Calculated properties

| Formula | System | Theory | Remark | Shortest Ru–Ru bond length [angstrom] | d_max(Ru–Ru) [angstrom] | Ru–N bond length to the adsorbate [angstrom] |
|---|---|---|---|---|---|---|
| bare Ru(0001) | surface Ru atom (bonded to 9 Ru, and to N of the adsorbate; 0.1 Å above the adsorbate-free surface's top heavy atom) beside intact adsorbed NF3, coverage 0.99 per nm² | r²SCAN+rVV10 | at best metastable, as a reacted form is lower | 2.67 | 2.73 | 2.04 |